DFT results

CaSr2Ba3 [Cmmm, No. 65], (1 0 0) surface plane, 9.9 Å thin film by HSE → computed band gap 0.00 eV